formula, space group, system, method, remark, result
monoclinic Pd2Se3, C2/c, no spin, r²SCAN+rVV10, -, volume per atom 20 Å³ per atom
tetragonal Ta2NbFe4Al, P4/mmm, -, r²SCAN, -, ρ_calc 10.60 g/cc; energy relative to competing phases 90 meV per atom; cohesive energy per atom 5.67 eV atom⁻¹; total DOS at the Fermi energy 0.53 per eV per atom
monoclinic InZr2TiN5, Cm, -, r²SCAN, -, ρ_calc 5.26 g/cc; energy relative to competing phases 88 meV per atom; cohesive energy per atom 6.02 eV atom⁻¹; total DOS at the Fermi energy 0.15 per eV per atom
triclinic Mn4AlSnGe, P1, -, r²SCAN, the magnetic order is undecided, net magnetization 1.7 Bohr magnetons per atom
rhombohedral MgTcO3, R3c, -, HSE, -, ΔHf -2.1 eV atom⁻¹
orthorhombic Si2O3Se, Ima2, -, derived from diffusion Monte Carlo on cohesion (with LDA's fixed nodes) and from the RPA on formation and cohesion (on r²SCAN's orbitals), -, RPA underestimate of E_coh 0.31 eV atom⁻¹
rhombohedral Cs2Os2O3(PO4)2, R32, -, HSE, -, ΔHf -1.7 eV atom⁻¹
TaNb2C2, R-3m, no spin, r²SCAN, -, ρ_calc 10.07 g/cc; cohesive energy per atom 7.86 eV atom⁻¹; total DOS at the Fermi energy 0.317 per eV per atom
NiAg3, P4/nmm, -, r²SCAN, -, ΔHf 0.1 eV atom⁻¹
Ba2Fe2Zn2GeAs3, Pm, -, r²SCAN, -, calculated band-gap energy 0.0 eV
tetragonal YPd3Bi3, P4/nmm, -, r²SCAN+rVV10, -, ρ_calc 10.59 g/cc; energy relative to competing phases 244 meV per atom; cohesive energy per atom 4.00 eV atom⁻¹; total DOS at the Fermi energy 0.46 per eV per atom
TiVAs2, P21/m, no spin, r²SCAN, -, ΔHf -0.8 eV atom⁻¹